formula  symmetry  case  functional  remark  result
Ca2PbI6  P-31m  neutral Pb-on-Ca antisite, 27-atom cell, from the pure elements  DFT (LDA)  -  energy of formation 3.25 eV
V2Se3  P-1  (010) facet, slab thickness = 13.2 Å  DFT-r2SCAN  not the ground state  surface energy σ 0.63 J m-2